Computed values

- the aqueous oxidation of the Ge-H bond of GeH2(SiH3)-H (a cluster model of SiGe) by peracetic acid with HF, 3 further explicit waters, etchant at 1 mol/L, its parts already together, one-step oxidation: r2SCAN-D4/SMD//B3LYP-D4 (remark: this method missed its lab check; B3LYP-D4 and ωB97M-V disagree, so the saddle may be misplaced; ωB97M-V's barriers for Ge and SiGe are far above those from measured etch rates) Gibbs free energy barrier at 25 °C (largest rise from the reactants or any preceding minimum) 68.5 kJ/mol, log₁₀(k_TST/s⁻¹) per bond (25 °C, [preassociated etchant] = 1 M) 0.8
- Si-N bond scission by aqueous NH₃ in Si(NH₂)₃-NH₂ (a model cluster for Si3N4), 3 added explicit waters, c(etchant) = 1 mol/L, along the associative path: LC-ωPBE-D3(BJ)/SMD//B3LYP-D4 (remark: this method missed its lab check; ωB97M-V's Si-N barriers are far below those from measured etch rates) Gibbs free energy barrier at 25 °C (largest rise from the reactants or any preceding minimum) 63.3 kJ/mol, log10(k_Eyring/s⁻¹) per bond at 25 °C with 1 mol/L etchant 1.7
- the aqueous cleavage of the Si-Si bond of Si(SiH3)3-SiH3 (a cluster model of silicon) by water (helped by NH3), 3 further explicit waters, etchant at 1 mol/L, associative path: PBE0-D3(BJ)/SMD//B3LYP-D4 (remark: this method missed its lab check) Gibbs free energy barrier at 25 °C (largest rise from the reactants or any preceding minimum) 106.6 kJ/mol, log10(k_Eyring/s⁻¹) per bond at 25 °C with 1 mol/L etchant -5.9
- Ti silicate Ti-O scission by OH⁻ (TiF₃-OSi(OH)₃ cluster, aqueous phase), 3 additional explicit water molecules, 1 M etchant, hydrolysis: ωB97M-V/C-PCM//B3LYP-D4 (remark: this method missed its lab check; the metal has fewer neighbors than in many solids, so may react far more easily than its film; the metal may hold too few waters; ωB97M-V's barriers on metals are below measured ones; forms with a further bridge, which can be much lower, were left out) Gibbs free energy barrier at 25 °C (largest rise from the reactants or any preceding minimum) 31.5 kJ/mol, log10(k_Eyring/s⁻¹) per bond at 25 °C with 1 mol/L etchant 7.3
- the aqueous oxidation of the Si-Si bond of SiH(OSiH3)2-SiH3 (a cluster model of silicon's native oxide) by H2O2 with HF, 3 further explicit waters, etchant at 1 mol/L, its parts already together, one-step oxidation: LC-ωPBE-D3(BJ)/SMD//B3LYP-D4 (remark: this method missed its lab check) Gibbs free energy barrier at 25 °C (largest rise from the reactants or any preceding minimum) 126.9 kJ/mol, log₁₀(k_TST/s⁻¹) per bond (25 °C, [preassociated etchant] = 1 M) -9.4
- aqueous oxidation of the Si-P bond of SiH2(OH)-PH2 (a cluster model of phosphorus-doped silicon) by H2O2 with HCl, multi-step oxidation pathway, 3 extra explicit waters, 1 mol L⁻¹ pre-associated etchant: r2SCAN-D4/SMD//B3LYP-D4 (remark: this method missed its lab check) Gibbs free energy barrier at 25 °C (largest rise from the reactants or any preceding minimum) 56.6 kJ/mol, log₁₀(k_TST/s⁻¹) per bond (25 °C, [preassociated etchant] = 1 M) 2.9
- Si–Si bond-breaking reaction of NH₄⁺/F⁻ with SiF₃-SiH₃, a cluster model for silicon, in water, extra explicit H2O: 3, etchant: 1 mol/L, preassociated, mechanism: associative: r2SCAN-D4/SMD//B3LYP-D4 (remark: this method missed its lab check) Gibbs free energy barrier at 25 °C (largest rise from the reactants or any preceding minimum) 76.9 kJ/mol, log₁₀(k_TST/s⁻¹) per bond (25 °C, [preassociated etchant] = 1 M) -0.7
- the aqueous cleavage of the Si-O bond of SiF3-OSiH3 (a cluster model of SiO2) by HF2⁻, 4 further explicit waters, etchant at 1 mol/L, associative path: LC-ωPBE-D3(BJ)/SMD//B3LYP-D4 (remark: this method missed its lab check) Gibbs free energy of activation ΔG‡ at 25 °C for the greatest climb from the reactants or any previously reached minimum (whether or not on the path) 31.3 kJ/mol, log10(k_Eyring/s⁻¹) per bond at 25 °C with 1 mol/L etchant 7.3
- Ge–Si bond cleavage in GeH₂(SiH₃)-SiH₃ (a cluster model of SiGe) by F⁻ in aqueous solution, 4 additional explicit water molecules, 1 M etchant, direct pathway without adduct formation: PBE0-D3(BJ)/SMD//B3LYP-D4 (remark: this method missed its lab check; ωB97M-V's barriers for Ge and SiGe are far above those from measured etch rates) Gibbs free energy barrier at 25 °C (largest rise from the reactants or any preceding minimum) 173.8 kJ/mol, log10(k_Eyring/s⁻¹) per bond at 25 °C with 1 mol/L etchant -17.7
- hafnium–oxygen bond rupture by the combined action of HF and H₃O⁺ in water for the HfF₃–OSi(OH)₃ cluster representing hafnium silicate, explicit solvation by 3 extra waters, 1 molar etchant in preassociated form, bond from metal to entering group formed first: r2SCAN-D4/SMD//B3LYP-D4 (remark: this method missed its lab check; B3LYP-D4 and ωB97M-V disagree, so the saddle may be misplaced; the metal has fewer neighbors than in many solids, so may react far more easily than its film; the metal may hold too few waters; ωB97M-V's barriers on metals are below measured ones; forms with a further bridge, which can be much lower, were left out) Gibbs free energy barrier at 25 °C (largest rise from the reactants or any preceding minimum) 32.7 kJ/mol, log₁₀(k_TST/s⁻¹) per bond (25 °C, [preassociated etchant] = 1 M) 7.1
- Ge–Si bond oxidation by aqueous H₂O₂/HCl in the GeH(SiH₃)₂-SiH₃ cluster model of SiGe, microsolvated by 3 additional waters, 1 M etchant with its components preassociated, oxidation in a single step: r2SCAN-D4/SMD//B3LYP-D4 (remark: this method missed its lab check; another saddle is lower in this method; ωB97M-V's barriers for Ge and SiGe are far above those from measured etch rates) Gibbs free energy barrier at 25 °C (largest rise from the reactants or any preceding minimum) 93.5 kJ/mol, log₁₀(k_TST/s⁻¹) per bond (25 °C, [preassociated etchant] = 1 M) -3.6
- the aqueous cleavage of the Ge-O bond of Ge(OH)3-OGe(OH)3 (a cluster model of GeO2) by HF2⁻, 4 further explicit waters, etchant at 1 mol/L, associative path: r2SCAN-D4/SMD//B3LYP-D4 (remark: this method missed its lab check) Gibbs free energy barrier at 25 °C (largest rise from the reactants or any preceding minimum) 19.8 kJ/mol, log10(k_Eyring/s⁻¹) per bond at 25 °C with 1 mol/L etchant 9.3